Crystal & Space group & Functional & Remark & Result \\
\hline
Na2Sr2Ti4VSi2O16(PO4) & Pc & r²SCAN & without LO-TO splitting & highest zone-center phonon 1088 cm-1 \\
tetragonal ordered Mg0.5Cd0.5SiAs2 & I-4, no. 82 & r2SCAN+rVV10 & - & magnetic moment 0.0 μB/atom \\
monoclinic NaAlSi3O8 & Pc, no. 7 & HSE06 & - & computed band gap 6.9 eV \\
rhombohedral ZnTiWO6 & R3, no. 146 & HSE06 & - & computed band gap 4.0 eV \\